{"formula": "MoBr2(a) → MoBr(a) + Br(a) on the Mo(110) surface with a preadsorbed boron density of 23.2 atoms/nm²", "case": "slab cell with a surface area of 1.12 nm²", "xc": "rev-vdW-DF2", "remark": "this method missed its lab check on clean surfaces' barriers; no saddle, as the path falls straight to the products", "E_a along the proposed path (from the adsorbed reactant) [eV]": 0.00, "energy at the proposed path's maximum minus that of the non-interacting adsorbed products [eV]": 0.41}
{"formula": "splitting of surface-bound ZnCl into adsorbed zinc and chlorine atoms on Co(0001)", "xc": "r2SCAN+rVV10//rev-vdW-DF2", "remark": "the same calculation in rev-vdW-DF2 missed its lab check; no saddle was found on the path", "E_a along the proposed path (from the adsorbed reactant) [eV]": 0.22}
{"formula": "the reaction Al(C2H5)F2* → AlF2* + C2H5* on Al-terminated γ-TiAl(110)", "xc": "RPBE//rev-vdW-DF2", "remark": "no saddle was found on the path", "E_a along the proposed path (from the adsorbed reactant) [eV]": 0.58, "highest energy on the proposed pathway, relative to the vapour-phase reactant [eV]": -0.67}
{"formula": "the reaction Ru(acac)2* → Ru(acac)* + acac* on Ru(10-11)", "case": "acac: acetylacetonate", "xc": "r2SCAN+rVV10//rev-vdW-DF2", "remark": "the same calculation in rev-vdW-DF2 missed its lab check; no saddle, and the path may rise further", "E_a along the proposed path (from the adsorbed reactant) [eV]": 1.26}
{"formula": "reaction SiHI3* → SiHI2* + I* on Si-terminated ZrSi2(021) (axes c < a < b)", "xc": "r2SCAN+rVV10//rev-vdW-DF2", "remark": "the same calculation in rev-vdW-DF2 missed its lab check; no saddle, as the path falls straight to the products", "E_a along the proposed path (from the adsorbed reactant) [eV]": 0.10, "highest energy on the proposed pathway, relative to the vapour-phase reactant [eV]": -0.61}
{"formula": "reaction Ni(CO)4* → Ni(CO)3* + CO* on Al/Ni-terminated NiAl(110) precovered with 2.1 C2H5 per nm²", "case": "slab cell with a surface area of 0.94 nm²", "xc": "rev-vdW-DF2", "remark": "this method missed its lab check on clean surfaces' barriers; an adsorbed state may be short-lived; no saddle was found on the path", "E_a along the proposed path (from the adsorbed reactant) [eV]": 0.06}
{"formula": "surface reaction SiCl3I(a) → SiCl2I(a) + Cl(a) on the Si termination of HfSi(210) (unit cell axes b < c < a)", "xc": "r2SCAN+rVV10//rev-vdW-DF2", "remark": "the same calculation in rev-vdW-DF2 missed its lab check; an adsorbate has partly split; it probably has a faster way to split; no saddle was found on the path", "E_a along the proposed path (from the adsorbed reactant) [eV]": 0.00}
{"formula": "Si3H8* dissociation to SiH3SiH2* + SiH3* on NbSi2(10-12)-Si", "xc": "optB88-vdW//rev-vdW-DF2", "remark": "the same calculation in rev-vdW-DF2 missed its lab check; it probably has a faster way to split; no saddle was found on the path", "E_a along the proposed path (from the adsorbed reactant) [eV]": 0.00, "highest energy on the proposed pathway, relative to the vapour-phase reactant [eV]": -1.12}
{"formula": "the reaction W((CH3)3CN)* → W* + (CH3)3CN* on Si-terminated tetragonal WSi2(112)", "xc": "r2SCAN+rVV10//rev-vdW-DF2", "remark": "the same calculation in rev-vdW-DF2 missed its lab check; no saddle was found on the path", "E_a along the proposed path (from the adsorbed reactant) [eV]": 1.33}
{"formula": "Mo(CO)3(ads) → Mo(CO)2(ads) + CO(ads) on hexagonal MoSi2(10-11) (Si termination)", "xc": "rev-vdW-DF2", "remark": "this method missed its lab check; no saddle, and the path may rise further; the top lies below the separated reactants or products", "E_a along the proposed path (from the adsorbed reactant) [eV]": 0.38}
{"formula": "decomposition of adsorbed Al(CH3)F2 to adsorbed AlF2 and adsorbed CH3 on the W(110) surface", "xc": "r2SCAN+rVV10//rev-vdW-DF2", "remark": "the same calculation in rev-vdW-DF2 missed its lab check; no saddle, as the path falls straight to the products; the top lies below the separated reactants or products", "E_a along the proposed path (from the adsorbed reactant) [eV]": -0.08, "highest energy on the proposed pathway, relative to the vapour-phase reactant [eV]": -2.32}
{"formula": "dissociation of Mo(HF)NF* into MoNF* and HF* on Mo/N-terminated β-Mo2N(001)", "xc": "rev-vdW-DF2", "remark": "this method missed its lab check; no saddle, as the path falls straight to the products", "E_a along the proposed path (from the adsorbed reactant) [eV]": 0.03}
{"formula": "the reaction Al(CH3)2Cl* → Al(CH3)2* + Cl* on Al/Co-terminated CoAl(110)", "xc": "rev-vdW-DF2", "remark": "this method missed its lab check; it probably has a faster way to split; no saddle was found on the path", "E_a along the proposed path (from the adsorbed reactant) [eV]": 0.00, "highest energy on the proposed pathway, relative to the vapour-phase reactant [eV]": -1.55}
{"formula": "the reaction Ir(EtCp)(chd)* → Ir(EtCp)* + chd* on Ir(211)", "case": "chd: 1,3-cyclohexadiene", "xc": "rev-vdW-DF2", "remark": "this method missed its lab check; no saddle was found on the path", "E_a along the proposed path (from the adsorbed reactant) [eV]": 0.78, "highest energy on the proposed pathway, relative to the vapour-phase reactant [eV]": -4.19}
{"formula": "PO* → O* + P* on Ni/Si-terminated NiSi(111)", "xc": "rev-vdW-DF2", "remark": "this method missed its lab check; no saddle, as the path falls straight to the products", "E_a along the proposed path (from the adsorbed reactant) [eV]": 0.25}
{"formula": "the reaction Al(C2H5)3I* → Al(C2H5)2I* + C2H5* on Al/Sc-terminated Al3Sc(111)", "xc": "r2SCAN+rVV10//rev-vdW-DF2", "remark": "the same calculation in rev-vdW-DF2 missed its lab check; no saddle, as the path falls straight to the products", "E_a along the proposed path (from the adsorbed reactant) [eV]": 0.40}